compound, symmetry, case, method, remark, result
ordered TiSnS0.5Se3.5, "P1, #1", "point defect V(Sn)^0 (next to 6 Se), 36-atom cell", HSE06+D3(BJ), "doubtful: the average over energy may be far from the value at the Fermi level itself, and can even change the other way", density of electronic states g(E) within roughly 0.4 eV on either side of the Fermi level 0.091 states/eV per atom
Rh3NiZn4, P4/mmm, -, BLYP, -, density of electronic states g(E) within roughly 0.4 eV on either side of the Fermi level 0.594 states/eV per atom
InSn, "P-6m2, #187", "point defect Pb(In), 1 in 18", r2SCAN+SOC, doubtful, density of electronic states g(E) within roughly 0.4 eV on either side of the Fermi level 0.462 states/eV per atom
CaCu4In, F-43m, "Zr substituting for Ca, 1 in 4", DFT-r2SCAN, -, density of electronic states g(E) within roughly 0.4 eV on either side of the Fermi level 0.339 states/eV per atom
Ca2Pd9Sb4, "P-3m1, #164", "point defect V(Ca)^0, 45-atom cell", DFT-r2SCAN, -, density of electronic states g(E) within roughly 0.4 eV on either side of the Fermi level 0.458 states/eV per atom
HfAu5, "C2/m, #12", "point defect V(Au)^0 (site 2 of 3), 36-atom cell", DFT-PBEsol, -, density of electronic states g(E) within roughly 0.4 eV on either side of the Fermi level 0.437 states/eV per atom
PdAgZn2, "P4/mmm, #123", "point defect Cu(Pd), 1 in 8", DFT-r2SCAN, -, density of electronic states g(E) within roughly 0.4 eV on either side of the Fermi level 0.302 states/eV per atom
Mg3ScZr2, C2/m, -, MS-B86bl, -, density of electronic states g(E) within roughly 0.4 eV on either side of the Fermi level 0.894 states/eV per atom
Co2AgCu, "P3m1, #156", "point defect Mg(Cu) (next to 3 Ag and 9 Cu), 11.1% Mg", DFT-r2SCAN, -, density of electronic states g(E) within roughly 0.4 eV on either side of the Fermi level 0.633 states/eV per atom; spin polarisation near the Fermi level -58.04 %; total spin moment per cell 32.94 Bohr magnetons; max. atomic spin moment m_s 2.029 Bohr magnetons
Ta3In, Pm-3n, "Ag substituting for In, 1 in 8", DFT-r2SCAN, -, density of electronic states g(E) within roughly 0.4 eV on either side of the Fermi level 1.142 states/eV per atom
Ni4AgCu4Sn3, Cm, "Ga substituting for Sn (next to 2 Ag, 6 Cu and 4 Ni), 1 in 9", r2SCAN+SOC, -, density of electronic states g(E) within roughly 0.4 eV on either side of the Fermi level 0.477 states/eV per atom
Ti2SiN, "P63/mmc, #194", -, DFT-HSE06, -, density of electronic states g(E) within roughly 0.4 eV on either side of the Fermi level 0.320 states/eV per atom
Sc6Ru5Ge, "Immm, #71", "point defect Sc(Ru)^0 (site 2 of 3), 24-atom cell", DFT-PBEsol, -, density of electronic states g(E) within roughly 0.4 eV on either side of the Fermi level 0.490 states/eV per atom
Y2Au3Ga4Al, "C222, #21", "point defect Li(Ga) (site 3 of 3), 1 in 12", DFT-r2SCAN, -, density of electronic states g(E) within roughly 0.4 eV on either side of the Fermi level 0.369 states/eV per atom
Ir8In, "I4/mmm, #139", -, DFT (LDA), -, density of electronic states g(E) within roughly 0.4 eV on either side of the Fermi level 1.154 states/eV per atom
ZrCr6P4, "P-6m2, #187", "point defect Zr(Cr)^0 (11-fold site), 33-atom cell", DFT-PBEsol, doubtful, density of electronic states g(E) within roughly 0.4 eV on either side of the Fermi level 0.900 states/eV per atom; spin polarisation near the Fermi level 8.16 %; total spin moment per cell 4.178 Bohr magnetons; max. atomic spin moment m_s 0.902 Bohr magnetons
CrRhNi2, "F222, #22", "point defect V(Ni)^0 (site 1 of 2), 32-atom cell", DFT-r2SCAN, doubtful, density of electronic states g(E) within roughly 0.4 eV on either side of the Fermi level 1.114 states/eV per atom; spin polarisation near the Fermi level -1.08 %; total spin moment per cell 0.735 Bohr magnetons; max. atomic spin moment m_s 2.750 Bohr magnetons
HfCoSi, "Pnma, #62", "point defect Hf(Co)^0, 24-atom cell", DFT-HSE06, -, density of electronic states g(E) within roughly 0.4 eV on either side of the Fermi level 0.431 states/eV per atom
Fe2GaAl, Fm-3m, -, DFT-PBEsol, -, density of electronic states g(E) within roughly 0.4 eV on either side of the Fermi level 1.124 states/eV per atom; spin polarisation near the Fermi level -56.40 %; max. atomic spin moment m_s 0.688 Bohr magnetons
Ba4As, "R-3m, #166", -, TM, -, density of electronic states g(E) within roughly 0.4 eV on either side of the Fermi level 1.310 states/eV per atom
MoWCoNi4Cu, I4mm, -, DFT-PBEsol, -, density of electronic states g(E) within roughly 0.4 eV on either side of the Fermi level 1.475 states/eV per atom; spin polarisation near the Fermi level 12.28 %; max. atomic spin moment m_s 0.873 Bohr magnetons; W2CoNi4Cu–Mo2CoNi4Cu mixing energy (P4/mmm endmembers as reference) -2.265 meV/atom
CaRhN, P42/mmc, "Mn substituting for Rh, 1 in 8", DFT-HSE06, -, density of electronic states g(E) within roughly 0.4 eV on either side of the Fermi level 0.215 states/eV per atom; spin polarisation near the Fermi level 1.34 %; total spin moment per cell 2.858 Bohr magnetons; max. atomic spin moment m_s 3.520 Bohr magnetons
ordered Si0.5Ge0.5Bi3O7, "C2, #5", -, DFT-PBEsol, -, density of electronic states g(E) within roughly 0.4 eV on either side of the Fermi level 0.281 states/eV per atom
Sc4AgZn5, "P4/mmm, #123", "point defect H(i)^0, 40-atom cell", vdW-DF3-opt2, -, density of electronic states g(E) within roughly 0.4 eV on either side of the Fermi level 0.663 states/eV per atom
CoNi2Cu, "P4/mmm, #123", "point defect V(Co)^0, 32-atom cell", DFT-PBEsol, -, density of electronic states g(E) within roughly 0.4 eV on either side of the Fermi level 1.057 states/eV per atom; spin polarisation near the Fermi level -54.17 %; total spin moment per cell 20.33 Bohr magnetons; max. atomic spin moment m_s 1.754 Bohr magnetons
AgCu8Sn3, C2, "neutral Ag-on-Sn antisite (next to 12 Cu), 48-atom cell", DFT-PBEsol, -, density of electronic states g(E) within roughly 0.4 eV on either side of the Fermi level 0.273 states/eV per atom
CaCuO2, P4/mmm, "Ta substituting for Ca, 1 in 8", DFT-HSE06, doubtful: this method may have relaxed the cell to another structure than the given one, density of electronic states g(E) within roughly 0.4 eV on either side of the Fermi level 0.113 states/eV per atom
PdAl3, "Pnma, #62", -, r2SCAN+SOC, -, density of electronic states g(E) within roughly 0.4 eV on either side of the Fermi level 0.246 states/eV per atom
Sr2AuGe3, "Fmmm, #69", "point defect Zn(Au), 1 in 4", DFT-PBEsol, -, density of electronic states g(E) within roughly 0.4 eV on either side of the Fermi level 0.287 states/eV per atom
D022 TaAl3, -, "point defect In(Al) (site 2 of 2), 1 in 27", r2SCAN+SOC, -, density of electronic states g(E) within roughly 0.4 eV on either side of the Fermi level 0.167 states/eV per atom
Ti3Pt, "Pm-3n, #223", "point defect Y(Pt), 12.5% Y", HSEsol, -, density of electronic states g(E) within roughly 0.4 eV on either side of the Fermi level 0.746 states/eV per atom
MgHfPtZn, "F-43m, #216", -, DFT-PBEsol, -, density of electronic states g(E) within roughly 0.4 eV on either side of the Fermi level 0.408 states/eV per atom